DFT results

amorphous In-Ga-Zn-O (In:Ga:Zn = 1:1:2), O atom (bonded to 2 In and 2 Zn; 3.63 Å from the defect) at interstitial H (charge -1; as H on metal; nearest metals Zn at 1.7 Å, Zn at 1.7 Å, Ga at 2.5 Å, Zn at 3.0 Å and Ga at 3.2 Å) / r2SCAN meta-GGA (remark: such values missed their lab check; a learned potential made the glass; usually not the lowest form at this charge; the sign means little, as η is near 1) / nuclear quadrupole coupling constant C_Q of ¹⁷O -3.11 MHz / electric field gradient asymmetry parameter 0.96